1. orthorhombic YbAgSe2 (P2_12_12_1): r2SCAN+rVV10 number of electrons in occupied 4d states per Ag atom 9.8, centroid of the occupied Ag 4d PDOS (EF = 0) -3.54 eV, number of electrons in occupied 5d states per Yb atom 1.9, number of electrons in occupied 4f states per Yb atom 13.4, centroid of the occupied Yb 4f PDOS (EF = 0) -1.28 eV, number of electrons in occupied 4p states per Se atom 4.7
2. InTi4Te8 (R3m): r2SCAN+rVV10 number of electrons in occupied 5s states per In atom 1.1, centroid of the occupied In 5s PDOS (E_VBM = 0) -6.38 eV, number of electrons in occupied 5p states per In atom 1.8, number of electrons in occupied 3d states per Ti atom 2.8, centroid of the occupied Ti 3d PDOS (E_VBM = 0) -1.78 eV, number of electrons in occupied 5s states per Te atom 1.8
3. orthorhombic C6H4Cl2N2NiS (Pmma): r2SCAN+rVV10 number of electrons in occupied 1s states per H atom 0.7, centroid of the occupied H 1s PDOS (E_VBM = 0) -5.85 eV, number of electrons in occupied 3p states per S atom 3.1, centroid of the occupied S 3p PDOS (E_VBM = 0) -4.77 eV, number of electrons in occupied 3p states per Cl atom 5.6, centroid of the occupied Cl 3p PDOS (E_VBM = 0) -2.28 eV
4. BaAg2NiF6 (P21/c): r2SCAN+U number of electrons in occupied 4d states per Ag atom 9.9, centroid of the occupied Ag 4d PDOS (E_VBM = 0) -1.00 eV, number of electrons in occupied 5p states per Ba atom 5.9, centroid of the occupied Ba 5p PDOS (E_VBM = 0) -10.71 eV, number of electrons in occupied 3d states per Ni atom 8.1, centroid of the occupied Ni 3d PDOS (E_VBM = 0) -2.20 eV